First-principles data

Compound	System	Functional	Remark	Result
isolated slab with 6 metal-atom layers built from bulk P42/nmc ZrO$_2$ in the (001) orientation	top and bottom surfaces each with 1 HF added per 26 Å², Miller indices of the 3.6 × 3.6 × 5.2 Å cell	HSE06 on r2SCAN+rVV10 geometries	not checked against measurements; the film left that phase as it relaxed, and what it became depends on the search; sensitive to the arrangement of H; the k-mesh can miss a band edge	ionization energy averaged over both surfaces 8.75 eV; electron affinity χ (two-surface average) 3.15 eV; calculated bandgap (counting any surface states) 5.60 eV
a free-standing (001) film of 8 cation layers cut from tetragonal (P42/nmc) Hf0.5Zr0.5O2	indexed on a 3.6 × 3.6 × 5.2 Å cell, Hf and Zr in alternate planes, bare	HSE06 on r2SCAN+rVV10 geometries	this method missed its lab check; the k-mesh can miss a band edge	IE from the bulk valence band edge (two-face mean) 8.98 eV
free-standing HfO$_2$(111) (cubic P-43m parent phase, thickness of 5 cation layers)	1 HF(ads) per side per cell, cell area 44 Å²	one-shot HSE06 on r2SCAN+rVV10 orbitals and geometries	not checked against measurements; the film left that phase as it relaxed, and what it became depends on the search; sensitive to the arrangement of H; the k-mesh can miss a band edge	ionization energy averaged over both surfaces 8.41 eV; electron affinity χ (two-surface average) 2.16 eV; calculated bandgap (counting any surface states) 6.25 eV